Calculations on a freestanding 0.72 nm (100) film of Al1 Ni1 (Pm-3m) (5-atomic-layer slab, Al termination on both surfaces, ordered H overlayer adsorbed on the upper one at a coverage of 6.1 atoms/nm², 300 K, current ∥ [010]) with DFT-r2SCAN (remark: not checked against measurements; for the clean film: a slightly lower magnetic state may exist) yield a ballistic conductance ratio G/G_clean (same crystallographic direction) of 0.631.
Calculations on Hf-substituted beta-Ga2O3 (C2/m, Ga-site fraction 1.67%, dopant concentration 6.3×10²⁰ cm⁻³) (neutral dopant in a periodic supercell, site coordinated by 6 O, undoped r2SCAN lattice parameters, without SOC) with DFT-r2SCAN (remark: the same calculation in HSE06 missed its lab check) yield an E_F − E_V of 3.834 eV, an optical band gap widening of 0.877 eV, an electron optical effective mass of 0.394 m_e and a bare plasma energy of 1.49 eV.
Calculations on the reaction aniline → NHPh* + H* (by N-H scission, opening one of the surface's Si-Si bonds) on Si(100)-(2×1), with one NH2 and one H on each dimer, and every NH2 on the same side of the row (1.18 nm² cell, gas at 10 Pa) with transition-state theory on r2SCAN+rVV10 (remark: this method missed its lab check on sticking probabilities; the product can fall back, so it assumes a further step that takes 1 s; the saddle covers only part of the step) yield a log10 of the site-normalised net rate (s⁻¹) at 150 °C, parallel reactions not considered of -9.0, a log10 of the site-normalised net rate (s⁻¹) at 250 °C, parallel reactions not considered of -7.7, a log10 of the site-normalised net rate (s⁻¹) at 350 °C, parallel reactions not considered of -8.1 and a log10 of the site-normalised net rate (s⁻¹) at 450 °C, parallel reactions not considered of -8.8.
Calculations on the reaction AlH(acac)* → Al(acac)* + H* on Al/Co-terminated CoAl(110) (acac: acetylacetonate) with harmonic transition-state theory on rev-vdW-DF2 (remark: this method missed its lab check on barriers) yield a log10 of the site-normalized backward rate constant in s⁻¹ at unit coverages, 300 °C of 12.1.
With binary-encounter-Bethe (BEB) theory on Hartree-Fock orbitals with an ωB97M-V threshold, we obtain for gaseous PbMe2 (name: dimethyllead) (remark: not checked against measurements; too low, as an outer core shell is left out) a peak total electron-impact ionisation cross-section of 10.9 Å² and an electron ionization (EI) cross-section peak energy of 60 eV.
Calculations on AlCl3 adsorbed on germanium (100)-(2×1) terminated with one H per dimer atom (molecular adsorbate, areal density 0.78 nm⁻²) with r2SCAN+rVV10 yield a shortest bond from adsorbate Al to surface H of 1.78 Å and a largest-magnitude change in Al-Cl bond length on adsorption (signed) of 0.044 Å.
With r2SCAN+rVV10, we obtain for a Ta atom (bonded to 5 N, and to O of the surface) of intact adsorbed Ta(NMe2)5 on hydroxylated monoclinic HfO2(-111), with 2.3 terminal OH and 2.3 bridging OH per nm² (coverage 0.76 per nm²) (remark: at best metastable, as a reacted form is lower) a length of the shortest tantalum–nitrogen bond of 2.00 Å, a largest bond length d(Ta–N) of 2.15 Å, a bond length between adsorbate Ta and surface O of 2.29 Å and a vertical distance above the highest heavy atom of the adsorbate-free surface of 2.4 Å.
With optB88-vdW//rev-vdW-DF2, we obtain for SiI3CH2CHCH2 adsorbed on Ni-terminated δ-Ni2Si(100) (axes b < a < c) (remark: the same calculation in rev-vdW-DF2 missed its lab check; some starts fell apart, so it may be short-lived) an adsorption energy, with more negative values meaning stronger binding of -2.45 eV and a formation energy relative to CH4(g), SiH4(g), HI(g) and H2(g) of -1.74 eV.
Calculations on the reaction Ru(Me-amd)2(CO)2* + O* → Ru(CH3NC(CH3)NCH2)(Me-amd)(CO)2* + OH* on Ru(10-11) (Me-amd: N,N'-dimethylacetamidinate) with harmonic transition-state theory on rev-vdW-DF2 (remark: this method missed its lab check on barriers; a lower path, on which other bonds change too, may exist) yield a log10 of the forward reaction rate per site in s⁻¹ at unit coverages and 200 °C of -1.8, a log10 of the forward reaction rate per site in s⁻¹ at unit coverages and 300 °C of 0.7, a log10 of the forward reaction rate per site in s⁻¹ at unit coverages and 400 °C of 2.4 and a log10 of the site-normalized backward rate constant in s⁻¹ at unit coverages, 300 °C of 0.9.
Calculations on ordinary oxygen site in the vicinity of the interface of amorphous SiO2 on amorphous InGaZnO4, model #2 (5.7 Å into the amorphous SiO2 from interface 1, total charge +1, reaction: O-H → H on another O, sought towards the channel's middle) with DFT-r2SCAN (remark: one path at one site in one model; may include a change elsewhere in the stack; only H's modes are counted; not checked against measurements) yield a zero-point vibrational energy (ZPVE) correction to the forward barrier height, with H of -0.117 eV, a zero-point energy contribution to the forward reaction barrier for deuterium of -0.083 eV, a ΔZPE of the reverse barrier with hydrogen of -0.129 eV, a zero-point correction to the reverse barrier with deuterium of -0.091 eV, a ZPE correction to the reaction energy (H) of 0.012 eV and a reaction-energy shift from zero-point motion for ²H of 0.009 eV.
With PBE0-D3(BJ), we obtain for gaseous Co(dmae)3 (dmae: 2-dimethylaminoethoxo) (remark: a ground state's spin is unsure) an energy of the quintet relative to the triplet of -12.8 kJ/mol and a spin-state splitting E_BS-singlet − E_triplet of 26.1 kJ/mol.
With rev-vdW-DF2, we obtain for TiI_ad → Ti_ad + I_ad on TiN (100) (N/Ti termination) a Ti-I bond length in the transition state (breaking bond) of 4.74 Å, a rigid-slab imaginary frequency at the first-order saddle point, given as a positive number of 9 1/cm, a net Bader charge on the adsorbate in the activated complex of 0.21 e and a zero-point vibrational energy correction to the forward reaction barrier of 0.00 eV.